Calculated properties

With MACE-MPA-0 (machine-learned potential), we obtain for Te substituting for I (5-fold site) in CsCaI3 (Cmcm) (1 in 18) a substitutional energy of 1.54 eV.

Calculations on K substituting for Na (site 1 of 2) in Na2ZnO2 (P21/c) (1 in 16) with DFT-r2SCAN yield a unit-cell edge length a of 7.746 Å, a unit cell dimension b of 5.982 Å, a lattice parameter c of 5.720 Å, an average nearest-neighbor distance at the 4-coordinate dopant site of 2.540 Å and a relative variation of the volume per atom of 2.021 %.

With SCAN+rVV10, we obtain for Ag substituting for Pb in Na2PbI4 (Cmmm) (1 in 4) a net spin magnetisation per cell of 1.002 μB and a max. atomic spin moment ms of 0.209 μB.

With DFT-HSE06, we obtain for the (100) LiAg3Cl4 surface (I-42m, tetragonal) (14.5 Å thin film) a surface energy γ of 0.28 J/m2.

Calculations on BPSe4 (I-4, tetragonal) with DFT-HSE06 yield a calculated band gap Eg of 2.12 eV.

Calculations on Ge substituting for Al (site 3 of 3) in Au8Al3 (R-3c) (1 in 12) with vdW-DF-cx yield an electronic DOS in a window of about ±0.4 eV centered on the Fermi energy of 0.215 states/eV per atom.

With DFT-r2SCAN, we obtain for Cu4Cd2SnSiS2Se6 (Cm, monoclinic) a volumetric mass density of 5.341 g/cm^3, an average nearest-neighbor distance of 2.346 Å, a unit-cell edge length a of 11.04 Å, a unit cell dimension b of 8.109 Å, a lattice parameter c of 8.085 Å and a β angle of the conventional unit cell of 90.46 °.

Calculations on Ta2NbIn2Se6 (R32, rhombohedral) with MACE-MPA-0 (machine-learned potential) yield an E_form of -0.71 eV per atom.

With vdW-DF2, we obtain for the (001) Zr6N2O surface (Pnnm, orthorhombic) (14.6 Å thin film) (remark: doubtful: it includes the strain energy of another functional's geometry) a surface energy γ of 1.87 J/m2.

Calculations on the (110) Pd5Te surface (C2/m, monoclinic) (9.2 Å thin film) with DFT-HSE06 yield an electronic DOS in a window of about ±0.2 eV centered on the Fermi energy of 0.417 states/eV per atom.

With DFT-r2SCAN, we obtain for the (001) BaHfS3 surface (Pnma, orthorhombic) (10.4 Å thin film) (remark: doubtful: the cells may differ in a second way, such as a distortion that only some of them made, so their differences needn't come from the stated change) an ionization potential of 6.05 eV.

With MS1, we obtain for a neutral La vacancy (10-fold site) in La2Cu2P3 (P-1) (28-atom cell) an electronic DOS in a window of about ±0.4 eV centered on the Fermi energy of 0.425 states/eV per atom.

Calculations on Y6IrRhO14 (C2, monoclinic) with PBEsol+DMFT yield a largest persistent d-electron local moment in the paramagnet of 0.042 μB, a maximum equal-time d-shell moment of 1.137 μB and an effective mass enhancement of 1.002.

Calculations on the (11-20) IrPt2Sn4 surface (R-3m, rhombohedral) (10.6 Å thin film) with DFT-PBEsol yield a surface energy γ of 1.15 J/m2.

With PBEsol+SOC, we obtain for the (001) MgHfSb surface (P4/nmm, tetragonal) (7.3 Å thin film) a calculated band gap Eg of 0.00 eV.

Calculations on substitutional Pb on the Hf site in Hf6CN (P-31c, trigonal) (1 out of 24) with optB88-vdW (remark: doubtful: it includes the strain energy of another functional's geometry) yield a substitutional energy of 2.19 eV.

Calculations on substitutional Ge on the Mo site in alpha-MoO3 (Pnma, orthorhombic) (with 25% germanium) with r²SCAN+rVV10 yield a calculated widest DOS gap near the Fermi level EF of 0.437 eV and a calculated E_gap (HOMO-LUMO) of 0.000 eV. Measurements on undoped MoO3 (Pnma) find an optical gap of 3.05 eV (approximate).

With TM, we obtain for Ni4SnSiO8 (F-43m, cubic) an atomic volume of 10.3 Å^3/atom.

With HSEsol, we obtain for a two-dimensional structure of Si2Se (Cmcm, orthorhombic) (1 ML) an ionization potential of 5.20 eV.

Calculations on the (10-10) Zr3PdAu2Zn3 surface (P-62m, hexagonal) (19.3 Å thin film) with DFT-r2SCAN yield a work function of 4.12 eV.

Calculations on Au3CuGa2 (Pmmn, orthorhombic) with DFT-PBEsol yield an E_form of -0.17 eV per atom.

Calculations on Pb substituting for In (next to 1 In and 3 S) in In3GaSeS3 (Pm) (1 in 12) with r²SCAN0 yield a calculated E_gap (HOMO-LUMO) of 1.343 eV, a net spin magnetisation per cell of 1 μB and a max. atomic spin moment ms of 0.198 μB.

Calculations on the (001) surface of Sc3BiTe2 (Immm) (12.4 Å film) with DFT-r2SCAN yield a surface energy γ of 0.71 J/m2.

Calculations on a neutral Ga vacancy in ScAgGa (P31m) (27-atom cell) with DFT-r2SCAN yield an average nearest-neighbor outward relaxation at the defect site of -0.054 Å and a greatest distance moved by any host atom of 0.265 Å.